monoclinic Sr<sub>3</sub>As<sub>11</sub>P<sub>3</sub> (P2<sub>1</sub>, no. 4) / r2SCAN, of the electrons alone, at long wavelengths / birefringence Δn 0.240 / index of refraction (n) 3.161
monoclinic CsLiMoO<sub>4</sub> (Pc, no. 7) / r2SCAN+U / total magnetic moment per atom 0.00 μB per atom
rhombohedral Ga (R-3m, no. 166) / r2SCAN / theoretical energy gap 0.00 eV [experiment: Ga (phase not stated): band gap 0 eV (a metal, no gap)]
orthorhombic SrZnSi<sub>2</sub> (Cmcm, no. 63) / PBEsol / resistivity ρ at 300 K 31.2 μΩ·cm
hexagonal TiRuB (P-62m, no. 189) / r2SCAN / theoretical density 7.71 g/cm3 / atomisation energy per atom 6.55 eV/atom / density of states at the Fermi level 0.29 per eV per atom
rhombohedral Si<sub>2</sub>As<sub>6</sub>O<sub>7</sub> (R-3, no. 148) / HSE06 / theoretical energy gap 3.26 eV
HgBrCl (Cmc21) / r2SCAN+rVV10 / volume per atom 29.5 Å^3/atom
tetragonal LiMg<sub>2</sub>AlTe<sub>4</sub> (I-4, no. 82) / r2SCAN+rVV10 / E<sub>f</sub> -0.92 eV/atom